First-principles data

Within G₀W₀@r2SCAN, ScIn4S7 (space group C2/m, monoclinic) (start: r²SCAN) is found to have a G0W0 electron lifetime at 2 eV of 1.6 fs, a λ_IMFP of electrons at an energy of 2 eV (G0W0) of 0.3 nm, a G0W0 hole lifetime at 2 eV of 9.3 fs, a hot-hole inelastic mean free path λh at 2 eV from one-shot GW of 1.6 nm and a λ_IMFP of electrons at an energy of 5 eV (G0W0) of 0.7 nm. Within G₀W₀@r2SCAN, CuZnSi (space group P63/mmc, hexagonal) is found to have a G0W0 electron lifetime at 2 eV of 9.7 fs, a λ_IMFP of electrons at an energy of 2 eV (G0W0) of 9.7 nm, a λ_IMFP of electrons at an energy of 5 eV (G0W0) of 2.5 nm, a G0W0 hole lifetime at 2 eV of 12.0 fs and a hot-hole inelastic mean free path λh at 2 eV from one-shot GW of 10.5 nm. Sc2NiS (space group Cmcm, orthorhombic) was studied in G₀W₀@r2SCAN, where its G0W0 electron lifetime at 2 eV equals 3.5 fs, its λ_IMFP of electrons at an energy of 2 eV (G0W0) equals 0.9 nm, its λ_IMFP of electrons at an energy of 5 eV (G0W0) equals 0.3 nm, its G0W0 hole lifetime at 2 eV equals 4.0 fs and its hot-hole inelastic mean free path λh at 2 eV from one-shot GW equals 0.5 nm. AgIn (space group Cmcm) was studied in G₀W₀@r2SCAN, where its G0W0 electron lifetime at 2 eV equals 17.1 fs, its λ_IMFP of electrons at an energy of 2 eV (G0W0) equals 20.8 nm, its λ_IMFP of electrons at an energy of 5 eV (G0W0) equals 4.2 nm, its G0W0 hole lifetime at 2 eV equals 11.6 fs and its hot-hole inelastic mean free path λh at 2 eV from one-shot GW equals 12.8 nm.